CCSD(T)//ωB97X-D3(BJ) gives the gas-phase ion-pair formation e⁻ + TiCpF2 → TiF2⁺ + Cp⁻ + e⁻ (remark: not checked against measurements) a thermodynamic threshold energy at 0 K of 10.45 eV.

r²SCAN gives the carbon–vacancy complex (C(O)–V(O)) in monoclinic gallium sesquioxide (on the O site with 3 Ga neighbours at a mean 1.91 Å and the O site with 4 Ga neighbours at a mean 2.01 Å, net spin 0 μB at charge 0 and 1 μB at charge -1) (remark: one charge is never the lowest (negative U); one vibration describes it poorly; from an extrapolated curve; such barriers missed their lab check, and real ones can be far lower) a classical electron-capture energy barrier from the crossing of the configuration-coordinate curves, initial charge 0 of 0.58 eV and a Marcus-theory energy barrier to electron capture, initial charge 0 of 0.49 eV.